Calculations on the Ti(HF)NF<sub>2</sub> adsorbate on the N/Ti-terminated TiN(100) facet with r²SCAN+rVV10//rev-vdW-DF2 (remark: the same calculation in rev-vdW-DF2 missed its lab check; a bond is so stretched that an adsorbate may be little more than its pieces; some starts fell apart, so it may be short-lived) yield a formation energy ΔE<sub>f</sub> with respect to solid titanium and gaseous HF, NH<sub>3</sub> and H<sub>2</sub> of -5.69 eV.

With r²SCAN+rVV10, we obtain for lone magnesium atom on a free-standing one-layer 1T-ZrS<sub>2</sub> membrane with one missing S atom in the top face (adatom arriving from the upper side, at its relaxed position) a Bader charge on the Mg atom of 1.01 e, a minimum Mg–S separation of 2.49 Å and a minimum Mg–Zr separation of 3.10 Å.

With harmonic transition-state theory on rev-vdW-DF2, we obtain for the reaction Al(C2H5)(EtCp)* → Al(EtCp)* + C2H5* on Al/Ir-terminated IrAl(110) (remark: this method missed its lab check on barriers; a much lower path may exist; no saddle was found on the path) a 200 °C forward rate constant, log10(k/s⁻¹) of 2.5, a 300 °C forward rate constant, log10(k/s⁻¹) of 4.7, a 400 °C forward rate constant, log10(k/s⁻¹) of 6.2 and a base-10 logarithm of the per-site reverse rate constant in s⁻¹ at 300 °C and unit coverages of 5.3.

With DD-PBE0 on HSE06 geometries, we obtain for a H interstitial in 4H-SiC (4H polytype, charge 0, spin 1/2, about C3v symmetry, nucleus: H with 3 Si at 1.94 Å and 3 C at 2.09 to 2.10 Å, part of the defect and with the most spin) (remark: this charge is never the stable one) an isotropic hyperfine constant a of the ¹H nucleus of 1013 MHz, a ¹H dipolar hyperfine coupling T (A∥ = a<sub>iso</sub> + 2T) of 0.07 MHz and a Voronoi spin population of the atom of 0.463 electrons.

With LC-ωPBE-D3(BJ)/SMD//B3LYP-D4 with no outer waters and a literature proton hydration energy, we obtain for the aqueous half-reaction [MoF4(H2O)2] + e⁻ ⇌ [MoF4(H2O)2]⁻ (remark: the same calculation in ωB97M-V/SMD missed its lab check; the method's mean absolute error on like measurements is 0.44 V; a structure keeps a stray imaginary mode) an E° vs SHE of -0.29 V.

With rev-vdW-DF2, we obtain for the reaction PO* → O* + P* on Ru(0001) (remark: this method missed its lab check) a transition-state energy relative to the adsorbed reactant of 0.75 eV.

Calculations on the neon–rubidium neutral-atom pair in isolation (lowest state found, referenced to the free atoms) with scalar-relativistic CCSD(T) (remark: not checked against measurements) yield a V(r = 1.1 Å) of 46.78 eV, a V(r = 1.2 Å) of 33.18 eV, a V(r = 1.3 Å) of 23.70 eV, a V(r = 1.4 Å) of 16.82 eV, a V(r = 1.5 Å) of 11.81 eV and a V(r = 1.6 Å) of 8.203 eV.

With transition-state theory on r²SCAN+rVV10, we obtain for the reaction O-H* + SiPh(OMe)3 → O-SiPh(OMe)2* + MeOH (first ligand exchange) on hydroxylated alpha-Al<sub>2</sub>O<sub>3</sub> (0001) surface with 15.3 bridging OH groups per square nanometre (cell cross-section 1.37 nm² parallel to the surface) (remark: this method missed its lab check on barriers; a higher saddle may lie on the way) a log10 of the rate coefficient in s⁻¹ for crossing the barrier out of the adsorbed state at 100 °C of -3.5, a log10 of the rate coefficient in s⁻¹ for crossing the barrier out of the adsorbed state at 200 °C of -0.2, a log10 of the rate coefficient in s⁻¹ for crossing the barrier out of the adsorbed state at 300 °C of 2.0 and a log10 of the rate coefficient in s⁻¹ for crossing the barrier out of the adsorbed state at 400 °C of 3.5.

Calculations on SiCl<sub>2</sub>F<sub>2</sub> adsorbed on the (110) facet of Mo<sub>3</sub>Si with Si as the terminating layer with detailed balance with unit sticking on optB88-vdW//rev-vdW-DF2 (remark: the same calculation in rev-vdW-DF2 missed its lab check on binding energies) yield a log10 of the desorption rate constant in s⁻¹ at 200 °C of 11.9, a log10 of the desorption rate constant in s⁻¹ at 300 °C of 12.6 and a log10 of the desorption rate constant in s⁻¹ at 400 °C of 13.0.

Calculations on a B atom (in BF2; bonded to 2 F, and to C of the surface) of reacted BF3 (split into CH3BF2 (with CH3 from the slab, with no bond to the surface) and F (on Si)) on Si(111)–CH<sub>3</sub> (one Si–CH<sub>3</sub> bond on each surface Si) (θ = 0.87 nm⁻²) with PBEsol ΔSCF on r²SCAN+rVV10 geometries (remark: its lab check passed, but had no case like this; other products may be lower; less sure, as electrons probably drifted into a level that the hole pulls down) yield a B 1s core-level binding energy (CLBE, from the surface's pre-adsorption vacuum level, aligned to one measured peak) of 198.32 eV.

Calculations on Mg2 Pb1 [Pnma] (r²SCAN meta-GGA geometry, axes labelled c, a, b from longest to shortest) with LAK yield an average Fermi velocity of 7.87 ×10⁵ m/s.

Calculations on an O atom (bonded to 2 Ga and 1 Zn; to 2 Ga and 2 Zn without the defect; 2.29 Å from the defect) at an O vacancy (charge +2; the missing O was bonded to 1 In, 2 Ga and 1 Zn; nearest metals Ga at 2.1 Å, In at 2.2 Å, Ga at 2.3 Å, Zn at 2.4 Å and Ga at 3.6 Å) in amorphous InGaZnO<sub>4</sub> cooled from the melt at 270 K/ps with r²SCAN (remark: such values missed their lab check; a learned potential made the glass) yield a ¹⁷O quadrupolar coupling constant C_Q of 6.23 MHz and an asymmetry parameter of the nuclear quadrupole interaction of 0.49.

With PBEsol ΔSCF on r²SCAN geometries, we obtain for an O atom (bonded to 2 Hf at 2.03 to 2.08 Å and 1 W at 2.04 Å; 2.1 Å into the orthorhombic Hf0.5Zr0.5O2 from the electrode's outer plane that the polarization points towards) in a stack of W(001)/orthorhombic Hf<sub>0.5</sub>Zr<sub>0.5</sub>O<sub>2</sub>/W(001) stack (remark: atoms' shifts narrowly missed their lab check; one small model of the interface; the shift's zero is unsure by a few tenths of an eV) an O 1s CLS (ref. mean BE in o-Hf<sub>0.5</sub>Zr<sub>0.5</sub>O<sub>2</sub>, 3–5.5 Å away from the metal) of -0.11 eV, an initial-state part of the O 1s shift (relative to the mean line 3 to 5.5 Å from the metal in the orthorhombic Hf0.5Zr0.5O2) of 0.27 eV and a final-state (screening) part of the O 1s shift (relative to the mean line 3 to 5.5 Å from the metal in the orthorhombic Hf0.5Zr0.5O2) of -0.38 eV.

With B2GP-PLYP-D3(BJ)//ωB97X-D3(BJ), we obtain for the gas-phase ion-pair formation e⁻ + Ir(iPr-amd)(CO)2 → Ir(CO)2⁻ + iPr-amd⁺ (rearranged) + e⁻ (iPr-amd: N,N'-diisopropylacetamidinato) (remark: not checked against measurements) a thermochemical onset at 0 K of 7.90 eV.

With HSE, we obtain for N on O's site in cubic Y2O3 [Ia-3] (remark: not checked against measurements) a luminescence band width at room temperature for capture of an electron by the defect with charge 0 of 0.64 eV.

With r²SCAN, we obtain for Ge-doped t-Hf<sub>0.5</sub>Zr<sub>0.5</sub>O<sub>2</sub> (P42/nmc, 3.12% Ge on cation sites) (relaxed lattice parameters and positions (zero stress), one Zr<sub>16</sub>Hf<sub>15</sub>GeO<sub>64</sub> SQS, no configurational averaging) (remark: the same calculation in r2SCAN+rVV10 missed its lab check; functionals disagree widely) an average clamped static dielectric constant of 64.1, a smallest principal component of the clamped static dielectric tensor of 18.4, a middle principal static relative permittivity at fixed strain of 84.1 and a largest principal static dielectric constant at fixed strain of 89.7.

Calculations on interstitial P in 2H-MoSe2 [P63/mmc] with DD-RSH-CAM yield a minimum P–Se interatomic distance in charge state 0 of 2.09 Å and a minimum P–Se interatomic distance in charge state -1 of 2.06 Å.

With RPBE on PBEsol geometries, we obtain for Ir-site Cu impurity at the edge dislocation (b = 1/2⟨110⟩) in Ir [Fm-3m] (b = 1/2⟨110⟩, ξ ∥ ⟨112⟩, (111) glide plane, defect repeated periodically every 9.4 Å along the line) (remark: the same calculation in r2SCAN missed its lab check in other metals) a dislocation binding energy E<sub>b</sub> (E<sub>b</sub> > 0 means attraction) of 0.51 eV.

With r²SCAN+rVV10, we obtain for the reaction Si-CH3 + H2O → Si-OH + CH4 of one molecule with one Si-CH3 bond in hydrogenated a-SiC containing 42 atom % H (Si<sub>40</sub>C<sub>44</sub>H<sub>60</sub> supercell) (at one 1.88 Å bond picked for a low transition state, with the attacked Si bonded to 2 C and 2 Si, and the leaving C to 3 H and 1 Si at angles of 108°, 109° and 114° to the bond, at the transition state) (remark: the glass is a bond-switching model) an imaginary normal-mode frequency with the remainder of the glass matrix immobilized of 1085 cm-1, a Si(attacked)–C(leaving) distance of 2.26 Å, a Si–O distance (attacked atom to the molecule's O) of 1.93 Å, a distance of the transferred hydrogen atom from the molecule's oxygen atom of 1.15 Å and a distance between the leaving-group carbon and the transferring hydrogen of 1.45 Å.

Calculations on a regular Si-N bond near the interface of nitrided SiO2 on Si(001) (1.5 Å into the amorphous SiO2 from interface 1, total charge 0, reaction: Si-N + H2 → Si-H + H-N) with r²SCAN+rVV10 (remark: one path at one site in one model; may include a change elsewhere in the stack; the reactants have a lower arrangement; not checked against measurements) yield a ΔE<sub>IS</sub> vs. neutral site + H<sub>2</sub>(g) of 0.31 eV.

Calculations on the surface step cyclo[CH<sub>2</sub>CH<sub>2</sub>CH<sub>2</sub>CH<sub>2</sub>CH]* → cyclo[CH<sub>2</sub>CH<sub>2</sub>CH<sub>2</sub>CHCH]* + H* on the Si-terminated C54-TiSi<sub>2</sub>(111) surface with RPBE//rev-vdW-DF2 (remark: not checked against measurements) yield a reaction energy for separately adsorbed reactants and products of 0.69 eV.

With r²SCAN+rVV10 + harmonic transition-state theory on rescaled rev-vdW-DF2 geometries and vibrations, we obtain for outward diffusion of N at the Al/Sc-terminated Al3Sc(111) surface (1.1 N atoms/nm², from its most stable site up to 2.15 Å deep to that on the surface) (remark: not checked against measurements) a decimal logarithm of the rate constant k in reciprocal seconds at 200 °C of 7.7, a decimal logarithm of the rate constant k in reciprocal seconds at 300 °C of 8.6 and a decimal logarithm of the rate constant k in reciprocal seconds at 400 °C of 9.2.

Calculations on an H atom (neighbours Zn at 1.74 Å (which has 4 O), Zn at 1.76 Å (4 O); nearest O at 2.28 and 2.42 Å) with the most spin in its sphere at interstitial H (charge 0; as H on metal; nearest metals Zn at 1.7 Å, Zn at 1.8 Å, Ga at 2.9 Å, Ga at 3.0 Å and In at 3.1 Å) in amorphous In-Ga-Zn oxide (In:Ga:Zn = 1:4:1) with HSE06 on r²SCAN geometries (remark: a learned potential made the glass; the structure isn't a minimum in HSE06; this form is never the stable one in HSE06) yield an A<sub>iso</sub>(¹H) of 864 MHz, a ¹H hyperfine interaction along the principal axis of weakest coupling of 861 MHz, a second-strongest principal hyperfine coupling to the hydrogen-1 nucleus of 864 MHz and a ¹H A-tensor principal value (largest by absolute value) of 866 MHz.

Calculations on the gas-phase dissociation OsOF2⁻ → OsF2⁻ + O with ωB97M-V//ωB97X-D3(BJ) (remark: not checked against measurements) yield a ΔE<sub>diss</sub>(0 K) of 5.34 eV.

With ωB97M-V//ωB97X-D3(BJ), we obtain for the gas-phase dissociative ionization e⁻ + MoO(OMe)2 → MoO(OMe)⁺ + OCH3 + 2 e⁻ (remark: not checked against measurements; a ground state's spin is unsure) a thermochemical onset at 0 K of 11.49 eV.

Calculations on the reactant complex of the gas-phase abstraction PtCl2(CO)2 + CH3 → PtCl(CO)2 + CH3Cl (doublet) with r²SCAN-D4//ωB97X-D3(BJ) (remark: not checked against measurements; strong spin-orbit coupling is left out) yield a ΔH_298 with respect to the isolated reactants of -12.2 kJ mol⁻¹.

With GGA-PBEsol, we obtain for rs-GaN with 8.33 cation% Er (relaxed lattice parameters and positions (zero stress), one Ga<sub>44</sub>Er<sub>4</sub>N<sub>48</sub> SQS, no configurational averaging) (remark: the same calculation in r2SCAN+rVV10 missed its lab check) an energy referenced to the wurtzite polymorph of 713.4 meV per formula unit.

Calculations on an H atom (neighbours Ga at 1.61 Å (which has 3 O), In at 1.87 Å (4 O); nearest O at 2.70 and 2.80 Å) at an O vacancy holding two H (charge +2; as one H on metal and a hydroxyl; the missing O was bonded to 1 In and 2 Ga; nearest metals In at 1.8 Å, Ga at 1.8 Å, Ga at 2.7 Å, Ga at 2.9 Å and Ga at 3.5 Å) in a-In-Ga-O (cation ratio In:Ga = 3:1) with r²SCAN (remark: such values missed their lab check, which had only other elements; a learned potential made the glass) yield a ²H C_Q of 0.099 MHz and an asymmetry parameter of the nuclear quadrupole interaction of 0.14.

Calculations on the gas-phase reaction SnMe3(OMe) → SnHMe3 + HCHO with transition-state theory on CCSD(T)//PBE0-D3(BJ) (remark: not checked against measurements) yield a log10 of the first-order rate coefficient at the high-pressure limit, in s⁻¹, at 200 °C of -11.9, a log10 of the first-order rate coefficient at the high-pressure limit, in s⁻¹, at 300 °C of -7.5 and a log10 of the first-order rate coefficient at the high-pressure limit, in s⁻¹, at 400 °C of -4.5.

Calculations on the reaction [C4H12NSi]* + Mo(CO)6 → [C4H12NSi]Mo(CO)5* + CO at a full inhibitor layer of bis(dimethylamino)dimethylsilane (bound by SiMe2(NMe2)2 + H* → SiC4H12N* + C2H7N; 2.1 per nm²), less one molecule per cell, on a-SiO<sub>2</sub> with a surface OH coverage of 4.1 per nm² (supercell area 1.45 nm², p<sub>gas</sub> = 10 Pa) with transition-state theory on rev-vdW-DF2//r²SCAN+rVV10 (remark: not checked against measurements; an unconfirmed saddle; one patch of a glass that a learned potential made; the reference layer relaxed to a lower form; the slab has a lower form; with estimated vibrations) yield a log10 of the surface reaction rate constant relative to the adsorbed state, k in s⁻¹, T = 250 °C of -3.9.

With r²SCAN+rVV10, we obtain for an m-Hf<sub>0.5</sub>Zr<sub>0.5</sub>O<sub>2</sub> (-111) slab in vacuum (P21/c, 5 cation layers) (alternating planes of hafnium and zirconium, uptake of 1 HF per 44 Å² cell on each face) (remark: not checked against measurements; sensitive to the arrangement of H) a layer-averaged bond length for cation layer 1 (layer 1 at the face with the higher vacuum level) of 2.129 Å, a layer-averaged bond length for cation layer 2 (layer 1 at the face with the higher vacuum level) of 2.136 Å, a layer-averaged bond length for cation layer 3 (layer 1 at the face with the higher vacuum level) of 2.134 Å, a layer-averaged bond length for cation layer 4 (layer 1 at the face with the higher vacuum level) of 2.136 Å and a layer-averaged bond length for cation layer 5 (layer 1 at the face with the higher vacuum level) of 2.131 Å.

Calculations on (0001) cleavage through a layer of substitutional P on Co sites in Co [P6<sub>3</sub>/mmc] (phosphorus sheet concentration 4.78/nm², equivalent to 1 in every 4 primitive planar cells, neutral supercell, split at an interlayer distance of 1.98 Å) with GGA-PBEsol yield a traction at a rigid opening displacement of 0.25 Å of 26.8 GPa, a traction at a rigid opening displacement of 0.45 Å of 32.0 GPa, a traction at a rigid opening displacement of 0.5 Å of 32.2 GPa, a traction at a rigid opening displacement of 0.65 Å of 31.1 GPa, a traction at a rigid opening displacement of 0.9 Å of 25.9 GPa and a traction at a rigid opening displacement of 1.4 Å of 15.0 GPa.